DFT (LDA) predicts that MoNbPt6 (P-6m2, #187) (remark: doubtful: it includes the strain energy of another functional's geometry) has a MoPt3–NbPt3 mixing energy (P63/mmc endmembers as reference) of -2.401 meV/atom.